Simulation summary

With r²SCAN, we obtain for a (0001)-oriented surface of Mg2NF (R-3m) a surface energy of 0.7 J/m2.